DFT results

LaScSi (I4/mmm) / r²SCAN / ħω_p 2.11 eV / r.m.s. Fermi speed 2.85 ×10⁵ m/s / resistivity–mean free path product (ρλ) 33.0 ×10⁻¹⁶ Ω m² / minimum plasma frequency 1.50 eV / maximum plasma frequency 2.36 eV / ρ × λ (best axis) 26.5 ×10⁻¹⁶ Ω m²
TaV₅C₆ (No. 12) / r²SCAN / ħω_p 3.81 eV / r.m.s. Fermi speed 3.61 ×10⁵ m/s / resistivity–mean free path product (ρλ) 13.0 ×10⁻¹⁶ Ω m² / minimum plasma frequency 3.65 eV / maximum plasma frequency 4.06 eV / ρ × λ (best axis) 11.7 ×10⁻¹⁶ Ω m²
Hf₃CSb (No. 63) / r²SCAN / ħω_p 3.41 eV / r.m.s. Fermi speed 4.54 ×10⁵ m/s / resistivity–mean free path product (ρλ) 20.1 ×10⁻¹⁶ Ω m² / minimum plasma frequency 2.52 eV / maximum plasma frequency 4.32 eV / ρ × λ (best axis) 13.1 ×10⁻¹⁶ Ω m²
Ba₉Mg₄N (No. 87) / r²SCAN / ħω_p 1.18 eV / r.m.s. Fermi speed 1.84 ×10⁵ m/s / resistivity–mean free path product (ρλ) 68.7 ×10⁻¹⁶ Ω m² / minimum plasma frequency 0.89 eV / maximum plasma frequency 1.62 eV / ρ × λ (best axis) 38.9 ×10⁻¹⁶ Ω m²
LaZr4Se8 (R-3m) / r2SCAN+rVV10 / ħω_p 3.13 eV / r.m.s. Fermi speed 5.47 ×10⁵ m/s / resistivity–mean free path product (ρλ) 28.5 ×10⁻¹⁶ Ω m² / minimum plasma frequency 1.24 eV / maximum plasma frequency 3.73 eV / ρ × λ (best axis) 20.1 ×10⁻¹⁶ Ω m²
Mg3Pd (Pnma) / r²SCAN / ħω_p 5.65 eV / r.m.s. Fermi speed 7.87 ×10⁵ m/s / resistivity–mean free path product (ρλ) 12.9 ×10⁻¹⁶ Ω m² / minimum plasma frequency 5.04 eV / maximum plasma frequency 5.96 eV / ρ × λ (best axis) 11.7 ×10⁻¹⁶ Ω m²
Ca₂YCu₂ (No. 127) / r²SCAN / ħω_p 2.81 eV / r.m.s. Fermi speed 3.56 ×10⁵ m/s / resistivity–mean free path product (ρλ) 24.7 ×10⁻¹⁶ Ω m² / minimum plasma frequency 2.35 eV / maximum plasma frequency 3.55 eV / ρ × λ (best axis) 17.3 ×10⁻¹⁶ Ω m²
Sc₅ZrN₄ (No. 12) / r²SCAN / ħω_p 2.70 eV / r.m.s. Fermi speed 3.62 ×10⁵ m/s / resistivity–mean free path product (ρλ) 25.9 ×10⁻¹⁶ Ω m² / minimum plasma frequency 1.83 eV / maximum plasma frequency 3.64 eV / ρ × λ (best axis) 14.6 ×10⁻¹⁶ Ω m²
A15 V₃Sb / r²SCAN / ħω_p 1.87 eV / r.m.s. Fermi speed 2.11 ×10⁵ m/s / resistivity–mean free path product (ρλ) 31.4 ×10⁻¹⁶ Ω m²
Y₄Zn₂GaAl (No. 166) / r²SCAN / ħω_p 3.07 eV / r.m.s. Fermi speed 3.76 ×10⁵ m/s / resistivity–mean free path product (ρλ) 22.6 ×10⁻¹⁶ Ω m² / minimum plasma frequency 3.04 eV / maximum plasma frequency 3.08 eV / ρ × λ (best axis) 22.2 ×10⁻¹⁶ Ω m²
Mg₄PdAu₅ (No. 12) / r²SCAN / ħω_p 6.68 eV / r.m.s. Fermi speed 10.3 ×10⁵ m/s / resistivity–mean free path product (ρλ) 11.9 ×10⁻¹⁶ Ω m² / minimum plasma frequency 5.85 eV / maximum plasma frequency 7.23 eV / ρ × λ (best axis) 10.5 ×10⁻¹⁶ Ω m²
BaPd₂In (No. 194) / r²SCAN / ħω_p 4.67 eV / r.m.s. Fermi speed 6.31 ×10⁵ m/s / resistivity–mean free path product (ρλ) 15.2 ×10⁻¹⁶ Ω m² / minimum plasma frequency 2.26 eV / maximum plasma frequency 5.49 eV / ρ × λ (best axis) 11.5 ×10⁻¹⁶ Ω m²
Ag₁₃Al₅ (No. 6) / r²SCAN / ħω_p 5.78 eV / r.m.s. Fermi speed 9.85 ×10⁵ m/s / resistivity–mean free path product (ρλ) 15.2 ×10⁻¹⁶ Ω m² / minimum plasma frequency 5.26 eV / maximum plasma frequency 6.09 eV / ρ × λ (best axis) 14.4 ×10⁻¹⁶ Ω m²
LiPd₃Ga (No. 63) / r²SCAN / ħω_p 5.90 eV / r.m.s. Fermi speed 8.67 ×10⁵ m/s / resistivity–mean free path product (ρλ) 13.2 ×10⁻¹⁶ Ω m² / minimum plasma frequency 5.79 eV / maximum plasma frequency 6.10 eV / ρ × λ (best axis) 12.4 ×10⁻¹⁶ Ω m²
MgIrAgZn (No. 216) / r²SCAN / ħω_p 6.70 eV / r.m.s. Fermi speed 8.95 ×10⁵ m/s / resistivity–mean free path product (ρλ) 10.3 ×10⁻¹⁶ Ω m²
Nb₂PdTe₆ (No. 12) / r2SCAN+rVV10 / ħω_p 1.93 eV / r.m.s. Fermi speed 4.00 ×10⁵ m/s / resistivity–mean free path product (ρλ) 56.7 ×10⁻¹⁶ Ω m² / minimum plasma frequency 0.70 eV / maximum plasma frequency 2.88 eV / ρ × λ (best axis) 27.3 ×10⁻¹⁶ Ω m²
RuRh4Pd (P4/mmm) / r²SCAN / ħω_p 7.45 eV / r.m.s. Fermi speed 4.69 ×10⁵ m/s / resistivity–mean free path product (ρλ) 4.50 ×10⁻¹⁶ Ω m² / minimum plasma frequency 6.35 eV / maximum plasma frequency 7.94 eV / ρ × λ (best axis) 3.97 ×10⁻¹⁶ Ω m²
La3Ni4Cu2 (C2/m) / r²SCAN / ħω_p 2.98 eV / r.m.s. Fermi speed 3.28 ×10⁵ m/s / resistivity–mean free path product (ρλ) 19.3 ×10⁻¹⁶ Ω m² / minimum plasma frequency 2.69 eV / maximum plasma frequency 3.19 eV / ρ × λ (best axis) 17.1 ×10⁻¹⁶ Ω m²
Pt₃GaSi₂ (No. 11) / r²SCAN / ħω_p 4.02 eV / r.m.s. Fermi speed 6.59 ×10⁵ m/s / resistivity–mean free path product (ρλ) 21.3 ×10⁻¹⁶ Ω m² / minimum plasma frequency 3.34 eV / maximum plasma frequency 4.78 eV / ρ × λ (best axis) 16.3 ×10⁻¹⁶ Ω m²
Y4SbSe2 (Cmcm) / r2SCAN+rVV10 / ħω_p 2.08 eV / r.m.s. Fermi speed 2.71 ×10⁵ m/s / resistivity–mean free path product (ρλ) 34.2 ×10⁻¹⁶ Ω m² / minimum plasma frequency 1.97 eV / maximum plasma frequency 2.15 eV / ρ × λ (best axis) 31.9 ×10⁻¹⁶ Ω m²
TiCu₄Au (No. 216) / r²SCAN / ħω_p 3.62 eV / r.m.s. Fermi speed 2.86 ×10⁵ m/s / resistivity–mean free path product (ρλ) 11.2 ×10⁻¹⁶ Ω m²
SrMn₃P₂ (No. 12) / r²SCAN / ħω_p 1.58 eV / r.m.s. Fermi speed 2.45 ×10⁵ m/s / resistivity–mean free path product (ρλ) 50.4 ×10⁻¹⁶ Ω m² / minimum plasma frequency 0.41 eV / maximum plasma frequency 2.63 eV / ρ × λ (best axis) 18.6 ×10⁻¹⁶ Ω m²
CaNiIn5 (P4/mmm) / r²SCAN / ħω_p 5.58 eV / r.m.s. Fermi speed 8.84 ×10⁵ m/s / resistivity–mean free path product (ρλ) 14.7 ×10⁻¹⁶ Ω m² / minimum plasma frequency 4.90 eV / maximum plasma frequency 5.89 eV / ρ × λ (best axis) 13.5 ×10⁻¹⁶ Ω m²
AgTeSe3 (C2/m) / r2SCAN+rVV10 / ħω_p 2.71 eV / r.m.s. Fermi speed 5.50 ×10⁵ m/s / resistivity–mean free path product (ρλ) 45.7 ×10⁻¹⁶ Ω m² / minimum plasma frequency 0.53 eV / maximum plasma frequency 4.56 eV / ρ × λ (best axis) 17.7 ×10⁻¹⁶ Ω m²